Calculated properties

Within rSCAN, monoclinic PtPdGeSi in No. 6 (+2% [001] uniaxial strain, lateral dimensions fixed) is found to have a density of states within about 0.2 eV of the Fermi level of 0.263 states/eV per atom. Within PBEsol+SOC, FePt2Ag in P4/mmm (on the lattice of FePt2Zn) is found to have a density of states within about 0.2 eV of the Fermi level of 0.698 states/eV per atom, a largest spin moment on one atom of 2.821 μB and a largest orbital moment on one atom, in size of 0.047 μB. Within r²SCAN, TiMo3 in Fm-3m (at 5 GPa) is found to have a density of states within about 0.2 eV of the Fermi level of 0.760 states/eV per atom and a mean Fermi velocity of 5.927 10⁵ m/s. orthorhombic Ba3ZnAlSn2 in No. 44 was studied in r²SCAN+D3(BJ)-ATM+SOC, where its density of states within about 0.2 eV of the Fermi level equals 0.537 states/eV per atom.